According to PBE, InSc3N4 (P-6m2) (+1.5% shear strain between [11-20] and [0001]) has a mean nearest-neighbour distance of 2.161 angstrom, a smallest first-neighbour distance of nitrogen of 2.161 angstrom and a d_max from N to its first coordination shell of 2.406 angstrom.
According to r²SCAN, BeSnSe₂ (R3̄m) has an average DOS within approximately ±0.2 eV of the Fermi level of 0.128 states/eV per atom.
According to RPBE, CsCl-type AuMg has an average DOS within approximately ±0.2 eV of the Fermi level of 0.295 states/eV per atom and an average vF of 13.27 10⁵ m/s.
According to r²SCAN, TiPtSi2 (Pmn21) (-1.5% biaxial strain in the (001) plane) has an average DOS within approximately ±0.2 eV of the Fermi level of 0.397 states/eV per atom.